DFT results

Crystal & Symmetry & System & Theory & Result \\
\hline
BaAsO3 & R3m & - & hybrid DFT (HSE06) & lowest optical phonon at the zone centre (negative if imaginary) -139.7 cm⁻¹ \\
MgZr3P & Pm-3m & - & DFT (LDA) & lowest optical phonon at the zone centre (negative if imaginary) 52.76 cm⁻¹ \\
Zn5S2SeTe2 & I-4m2 & - & PET-OMat-S+D3(BJ) (machine-learned potential) & lowest optical phonon at the zone centre (negative if imaginary) 42.28 cm⁻¹; mean lattice thermal conductivity at 300 K 8.121 W/(m K); lattice thermal conductivity across the c axis at 300 K 9.575 W/(m K); mean lattice thermal conductivity at 300 K with a single isotope of each element 8.367 W/(m K) \\
ordered In0.8Ga0.2As0.6Sb0.4 & R3m & +0.5% biaxial strain in the (11-20) plane & DFT-PBEsol & lowest optical phonon at the zone centre (negative if imaginary) 25.92 cm⁻¹ \\
Ca3W2O9 & R-3m & - & PET-MAD-S 1.6+D3(BJ) (machine-learned potential) & lowest optical phonon at the zone centre (negative if imaginary) -148.1 cm⁻¹ \\
Y3LiAl2 & P4/mmm & on the lattice of Sc3LiAl2 & hybrid DFT (HSE06) & lowest optical phonon at the zone centre (negative if imaginary) 100.2 cm⁻¹ \\
Mo6N & P-31m & - & PET-MAD-S 1.6 (machine-learned potential) & lowest optical phonon at the zone centre (negative if imaginary) -25.66 cm⁻¹ \\
SrCuIn2Sn & I4mm & - & DFT-PBEsol & lowest optical phonon at the zone centre (negative if imaginary) 55.52 cm⁻¹; resistivity from phonons at 300 K (in the basal plane) 10.54 μΩ cm; resistivity from phonons at 300 K (along c) 34.57 μΩ cm; electron-phonon coupling constant λ 0.271; electrons' mean free path at 300 K 15.79 nm \\
Ti5S4 & I4/m & - & DFT (r2SCAN) & lowest optical phonon at the zone centre (negative if imaginary) 134.7 cm⁻¹ \\
Y4AsP2Se & P2/m & +1.5% biaxial strain in the (001) plane & DFT (r2SCAN) & lowest optical phonon at the zone centre (negative if imaginary) 102.6 cm⁻¹ \\
dhcp palladium & - & +0.8% uniaxial strain along [11-20] & MEAM (force field) & lowest optical phonon at the zone centre (negative if imaginary) 62.25 cm⁻¹ \\
InAl2P2As & I-4m2 & - & PET-OMAD-S (machine-learned potential) & lowest optical phonon at the zone centre (negative if imaginary) 73.70 cm⁻¹ \\
BeCd2O3 & Imm2 & -0.8% biaxial strain in the (001) plane & DFT (r2SCAN) & lowest optical phonon at the zone centre (negative if imaginary) 63.17 cm⁻¹ \\
AgCd2AlTe4 & I-42m & at 1.5 GPa & hybrid DFT (HSE06) & lowest optical phonon at the zone centre (negative if imaginary) 32.11 cm⁻¹ \\
Ba2GaAl & R3m & +3% biaxial strain in the (0001) plane & PET-OMat-S (machine-learned potential) & lowest optical phonon at the zone centre (negative if imaginary) 42.36 cm⁻¹ \\
AgLiHgSiTe4 & I-4 & - & DFT (r2SCAN) & lowest optical phonon at the zone centre (negative if imaginary) 26.21 cm⁻¹ \\
Ba2IrZnN & P4/mmm & +2% uniaxial strain along [110] & hybrid DFT (HSE06) & lowest optical phonon at the zone centre (negative if imaginary) 26.10 cm⁻¹ \\
Hf2RhNi & P4/mmm & - & PET-OMat-S (machine-learned potential) & lowest optical phonon at the zone centre (negative if imaginary) 75.50 cm⁻¹ \\
MgCuPd2 & P4/mmm & on the lattice of MgPtPd2 & PET-OMat-S (machine-learned potential) & lowest optical phonon at the zone centre (negative if imaginary) 108.1 cm⁻¹ \\
Ga3AlAs4 & P3m1 & - & DFT-PBEsol & lowest optical phonon at the zone centre (negative if imaginary) 47.72 cm⁻¹; mean lattice thermal conductivity at 300 K 28.93 W/(m K); lattice thermal conductivity across the c axis at 300 K 31.28 W/(m K); mean lattice thermal conductivity at 300 K with a single isotope of each element 29.32 W/(m K) \\
BaGa2Se4 & I4/m & - & MACE-MPA-0 (machine-learned potential) & lowest optical phonon at the zone centre (negative if imaginary) -50.05 cm⁻¹ \\
YScSi & P4/nmm & - & DFT-PBEsol & lowest optical phonon at the zone centre (negative if imaginary) 110.1 cm⁻¹; resistivity from phonons at 300 K (in the basal plane) 87.29 μΩ cm; resistivity from phonons at 300 K (along c) 77.81 μΩ cm; electron-phonon coupling constant λ 0.362; electrons' mean free path at 300 K 2.527 nm \\
YSc5WO12 & P1 & +1% biaxial strain in the (001) plane & DFT-PBEsol & lowest optical phonon at the zone centre (negative if imaginary) 117.0 cm⁻¹; mean electronic relative permittivity 5.157; long-wavelength refractive index (mean over directions) 2.271 \\
delafossite AgInO2 & R-3m & -1% uniaxial strain along [11-20] & PET-OMat-S+D3(BJ) (machine-learned potential) & lowest optical phonon at the zone centre (negative if imaginary) 77.05 cm⁻¹ \\